DFT results

The initial uptake of MoCl5 after the inhibitor methanesulfonic acid (100 Pa; a layer with a one-molecule gap in each cell wherever it stays) on bare W(110) vs. amorphous Si3N4 (4.3 nm⁻² NH2, 4.3 nm⁻² NH) (precursor at 10 Pa) was studied in transition-state theory on r2SCAN+rVV10 (no better than guessing on published processes) (remark: this method missed its lab check on sticking probabilities; first steps on ideal surfaces, not a film's selectivity; one patch of a glass that a learned potential made; the slab has a lower form; this approach missed its lab check on selectivity; uptake on Si3N4 is rough), where its log10 of the uptake rate on W(110) over that on Si3N4 (250 °C) equals 5.4.